Calculated properties

CsAlSnO₄ (cesium aluminum tin oxide) (P2₁), (001) face by r2SCAN => ionization potential 5.51 eV
Ag₂Ta₄O₁₁ (silver tantalum oxide) (R3̄c), (112̄0) face by r²SCAN+rVV10 => ionization potential 6.34 eV
LiBeGaAs₂ (lithium beryllium gallium arsenide) (P4̄m2), (112) face by r2SCAN => ionization potential 4.54 eV
Cs₄Ag₂VAsTe₈ (P1̄), (001) face by r²SCAN+rVV10 => ionization potential 4.27 eV
ZrTaN₃ (zirconium tantalum nitride) (Cmcm), (011) face by PBEsol => ionization potential 5.84 eV
K₂Ge₂O₅ (P2₁/c), (001) face by r2SCAN => ionization potential 4.40 eV
SrBi₂O₄ (strontium bismuth oxide) (C2/m), (001) face by r²SCAN+U => ionization potential 4.97 eV
CsPt₃O₆ (cesium platinum oxide) (Cmcm), (001) face by r2SCAN => ionization potential 1.58 eV
Pd2Sc2Se3 (R-3m), (01-15) surface by r2SCAN => ionization potential 4.15 eV
Ca₃SbBO₃ (P6₃/mmc), (112̄8) face by r2SCAN => ionization potential 3.67 eV
Na2Mg3Fe5O10 (P-1), (001) surface by r²SCAN+U+rVV10 => ionization potential 3.30 eV
CdSn₂O₅ (cadmium tin oxide) (Cmcm), (110) face by r2SCAN => ionization potential 6.32 eV
La₃CuSiTe₇ (P6₃), (101̄0) face by r2SCAN => ionization potential 5.05 eV
Cd₂SiSeF₆ (I4̄2d), (102) face by r2SCAN => ionization potential 7.79 eV
CsHfReN₄ (cesium hafnium rhenium nitride) (R3̄m), (0001) face by r²SCAN+rVV10 => ionization potential 3.64 eV
Zn₂SeS (P4̄m2), (112) face by r²SCAN+rVV10 => ionization potential 6.10 eV
GeSeF₂ (Pna2₁), (010) face by r2SCAN => ionization potential 7.58 eV
AlVO₄ (aluminum vanadium oxide) (Cmcm), (011) face by r²SCAN+rVV10 => ionization potential 8.21 eV
Rb₃PbLa₄Ta₅O₂₁ (P2₁/m), (100) face by r2SCAN => ionization potential 4.43 eV
SrCaGe (strontium calcium germanide) (Pnma), (100) face by r²SCAN+rVV10 => ionization potential 2.31 eV
BaTbCuTeS₂ (Pnma), (101) face by r2SCAN (remark: 4f levels left out) => ionization potential 4.68 eV
KNaB₂Te₂O₁₀ (Pna2₁), (010) face by r2SCAN => ionization potential 5.48 eV
TlDyS2 (R-3m), (0001) surface by r²SCAN+rVV10 (remark: 4f levels left out) => ionization potential 4.50 eV
BaBeH4 (Pnma), (001) surface by r2SCAN => ionization potential 5.70 eV